First-principles data

V_Si near the interface of Al2O3 on the 4H polytype of SiC, (0001) face, 5.9 Å into the 4H-SiC from interface 1, the Si face, (0001), of 4H-SiC against Al2O3, at a site bonded to 4 C / HSE06 (remark: one site in one model; the defect moves or rebonds away from this site; this method missed its lab check; includes rebonding) / vertical level above valence band of 4H-SiC (charge 0 to -1) 2.87 eV / relaxation energy after the vertical transition (charge 0 to -1) 0.80 eV / vertical level above valence band of 4H-SiC (charge -1 to 0) 1.04 eV / relaxation energy after the vertical transition (charge -1 to 0) 1.03 eV / mass-weighted displacement ΔQ between the charge states (0/-1) 9.3 amu^½ Å
oxygen interstitial (O_i) in the vicinity of the SiO2–4H-SiC(1-100) interface, 0.0 Å into the 4H-SiC from interface 2, bonded to 1 C + 1 Si at charge +1, bonded to 2 Si at charge -2 / HSE06 (remark: one site in one model; a metastable level; its rebonding leaves an atom further out short of a bond; the defect moves or rebonds away from this site; its depth differs with its charge; this method missed its lab check; includes rebonding) / vertical level above valence band of 4H-SiC (charge -1 to -2) 3.02 eV / relaxation energy after the vertical transition (charge -1 to -2) 0.80 eV / mass-weighted displacement ΔQ between the charge states (-1/-2) 19.3 amu^½ Å